Calculated properties

compound; symmetry; system; method; result
O3PbTi; P4mm; pressurized to 12 GPa; DFT (PBE); calculated smallest valence-to-conduction band gap at the same k-point 1.713 eV
half-Heusler AsLiMg; -; -; DFT-LDA; electron band mass 0.29 m_e